## Cs2(NO2)Cl [Pmm2]
HSE06+D3 results
net magnetic moment μ: 0.0 μB per atom